DFT results

| Compound | System | Method | Average in-plane Young's modulus Y$_{2D}$ [N/m] |
|---|---|---|---|
| TiS$_2$ | two-dimensional structure | GGA-PBE | 73.92 |
| CdF$_2$ | two-dimensional structure | GGA-PBEsol | 39.32 |